Within r2SCAN+rVV10, neutral oxygen at an interstitial site (O$_{\mathrm{i}}$) in PtTe$_2$ (platinum ditelluride) (P$\bar{3}$m1) (cell size N$_{atoms}$ = 27) is found to have a density of states within about 0.4 eV of the Fermi energy of 0.310 states/eV per atom.

In$_4$La$_3$Ge (I4/mcm) was studied in optB88-vdW, where its density of states within about 0.4 eV of the Fermi energy equals 0.661 states/eV per atom.

Within PBE+D3, a neutral C vacancy (site 3 of 3) in Si7C3 (Cm) (30-atom cell) is found to have a density of states within about 0.4 eV of the Fermi energy of 0.190 states/eV per atom.

Within GGA-PBE, gallium on the silicon site (Ga$_{\mathrm{Si}}$) in Ru$_3$LaSi$_2$ (P6/mmm) (25% Ga doping) is found to have a density of states within about 0.4 eV of the Fermi energy of 0.910 states/eV per atom.

B substituting for N (next to 3 Hf and 3 Zr) in Hf2Zr2TiN5 (R-3m) (20% B) was studied in PW91, where its density of states within about 0.4 eV of the Fermi energy equals 0.405 states/eV per atom.

Within DFT-LDA, WMoZrN$_3$ (Cmc2$_1$) is found to have a density of states within about 0.4 eV of the Fermi energy of 0.303 states/eV per atom.

A neutral Zr vacancy in ZrTi2N3 (P-3m1) (24-atom cell) was studied in LAK, where its density of states within about 0.4 eV of the Fermi energy equals 0.342 states/eV per atom.

A neutral Mn vacancy in CsMn2P2 (I4/mmm) (25-atom cell) was studied in r²SCAN, where its density of states within about 0.4 eV of the Fermi energy equals 0.426 states/eV per atom, its spin polarization near E$_F$ equals -37.92 %, its total spin moment m$_s$ of the cell equals 18.21 μ_B and its maximum local spin moment equals 2.104 μ_B.

fcc elemental rhodium was studied in DFT-LDA, where its density of states within about 0.4 eV of the Fermi energy equals 1.300 states/eV per atom.

Lead on the indium site (Pb$_{\mathrm{In}}$) (site 3 of 3) in In$_8$CoLa$_2$ (P4/mmm) (12.5% Pb doping) was studied in SCAN, where its density of states within about 0.4 eV of the Fermi energy equals 0.490 states/eV per atom.

ordered Ta$_{0.5}$Nb$_{0.5}$WSe$_{0.5}$S$_{3.5}$ (Pm) was studied in GFN1-xTB (tight binding), where its density of states within about 0.4 eV of the Fermi energy equals 0.470 states/eV per atom and its enthalpy of mixing ΔH$_{mix}$ from the Pmm2 end members TaNbW$_2$Se$_8$ and TaNbW$_2$S$_8$ equals -2.547 meV per atom.

Within vdW-DF2, In substituting for Si (site 2 of 2) in SnSi2Ge3 (P3m1) (1 in 8) is found to have a density of states within about 0.4 eV of the Fermi energy of 0.140 states/eV per atom.

Within WC, a neutral vacant germanium site (Va$_{\mathrm{Ge}}$) in ordered Ge$_{0.5}$Si$_{2.5}$C (Amm2) (cell size N$_{atoms}$ = 32) (remark: doubtful: the average over energy may be far from the value at the Fermi level itself, and can even change the other way) is found to have a density of states within about 0.4 eV of the Fermi energy of 0.172 states/eV per atom.

ZrTa4C5 (R-3m) was studied in r2SCAN+SOC, where its density of states within about 0.4 eV of the Fermi energy equals 0.283 states/eV per atom.

SnSi4C3Ge2 (P3m1) was studied in rev-vdW-DF2, where its density of states within about 0.4 eV of the Fermi energy equals 0.166 states/eV per atom.

A neutral hafnium antisite on the silicon site (Hf$_{\mathrm{Si}}$) (site 2 of 3) in Sn$_2$WHfSi$_4$O$_{16}$ (P$\bar{4}$m2) (cell size N$_{atoms}$ = 24) was studied in GGA-PBEsol, where its density of states within about 0.4 eV of the Fermi energy equals 0.187 states/eV per atom.

Within optB86b-vdW, pyrite-type SiP2 (Pa-3) is found to have a density of states within about 0.4 eV of the Fermi energy of 0.132 states/eV per atom.

A neutral C-on-N antisite (site 2 of 2) in Zr4CN3 (C2/m) (32-atom cell) was studied in GGA-PBEsol, where its density of states within about 0.4 eV of the Fermi energy equals 0.282 states/eV per atom.

SnCdCa (P31m) was studied in LAK, where its density of states within about 0.4 eV of the Fermi energy equals 0.093 states/eV per atom.

fcc metallic silver was studied in GGA-PBE, where its density of states within about 0.4 eV of the Fermi energy equals 0.291 states/eV per atom.

Within DFT-LDA, a neutral vacant nitrogen site (Va$_{\mathrm{N}}$) (next to 4 Hf and 2 Ti) in ordered Hf$_{0.5}$Ti$_{0.5}$N (P4/mmm) (cell size N$_{atoms}$ = 32) is found to have a density of states within about 0.4 eV of the Fermi energy of 0.404 states/eV per atom.

Ta$_3$Zr$_2$C$_5$ (C2/m) was studied in GGA-PBEsol, where its density of states within about 0.4 eV of the Fermi energy equals 0.285 states/eV per atom.

Cadmium on the indium site (Cd$_{\mathrm{In}}$) (site 2 of 3) in In$_5$Th$_3$ (Cmcm) (1 of 20 replaced) was studied in GGA-PBEsol, where its density of states within about 0.4 eV of the Fermi energy equals 0.563 states/eV per atom.

A neutral vacant zirconium site (Va$_{\mathrm{Zr}}$) in MoZrS$_4$ (Pmma) (cell size N$_{atoms}$ = 24) was studied in PBE+D3(BJ), where its density of states within about 0.4 eV of the Fermi energy equals 0.582 states/eV per atom.